{"compound": "Co-Al compound CoAl", "space_group": "Imma", "method": "optB88-vdW", "magnetic moment [μB/atom]": 0.00}
{"compound": "Pd-Co compound PdCo5", "space_group": "P-6m2", "system": "-2.4% biaxial strain parallel to (11-20)", "method": "MEAM (force field)", "volume [Å³/atom]": 11.5}
{"compound": "Li-Cu-Bi compound Li2CuBi", "space_group": "Fm-3m", "system": "external pressure of 16 GPa", "method": "PBEsol", "volume [Å³/atom]": 13.2}
{"compound": "BrClIn2", "system": "isolated sheet, both in-plane lattice constants changed by +3%", "method": "PBE", "remark": "doubtful", "electron affinity [eV]": 2.74}